Calculated properties

formula  space group  case  method  remark  result
Al₂In₂SbTe₃  Imm2  -  PET-MAD-S 1.6 (machine-learned potential)  -  bulk modulus B_0 50 GPa
Sc4Zr  I4/m  (110) surface, 5.1 Å film  hybrid DFT (HSE06)  doubtful: it includes the strain energy of another functional's geometry  surface energy 1.38 J m⁻²
CdZn₂STe₂(100) surface  I4̄m2  t_film = 8.4 Å  HISS  -  theoretical VBM–CBM gap 2.40 eV
ordered MoSe₁.₅Te₀.₅  R3m  -  r2SCAN+rVV10  -  lattice constant a 3.369 angstrom; length of lattice vector c 40.05 angstrom
YScTe₃  P2₁/m  -  optPBE-vdW  doubtful  electron effective mass m* 0.64 m_0
V₅Se₄  I4/m  yttrium incorporated on the vanadium sublattice (12-fold site), 1 out of 15  hybrid DFT (HSE06)  -  DOS within ~0.4 eV of E_F 0.436 states/eV per atom
Cu₂ZnO₃(100) surface  Pmmn  t_film = 5.9 Å  hybrid DFT (HSE06)  -  work function 4.76 eV
CaRuPtSi₂  I4̄m2  gallium incorporated on the silicon sublattice, 1 out of 10  DFT (PBEsol)  -  substitution energy 0.71 eV